DFT results

LuSBr (Pmmn, no. 59) by r²SCAN+D4 -> magnetic moment 0.00 Bohr magnetons per atom
Na7Lu8PdS16 (Cm) by r2SCAN meta-GGA -> magnetic moment 0.00 Bohr magnetons per atom
MgSeO4 (I41/a) by r2SCAN meta-GGA -> magnetic moment 0.00 Bohr magnetons per atom
NaMgAlH6 (R3, no. 146) by r2SCAN meta-GGA -> magnetic moment 0.00 Bohr magnetons per atom
Sc2CI2 (R-3m, no. 166) by r²SCAN+rVV10 -> magnetic moment 0.00 Bohr magnetons per atom
PdSn2 (Fm-3m, no. 225) by r2SCAN meta-GGA -> magnetic moment 0.00 Bohr magnetons per atom
ErAlB4 (Cmmm) by r2SCAN meta-GGA (remark: 4f moments left out) -> magnetic moment 0.00 Bohr magnetons per atom
Os3B4 (P6_3/mmc, no. 194) by r2SCAN meta-GGA -> magnetic moment 0.00 Bohr magnetons per atom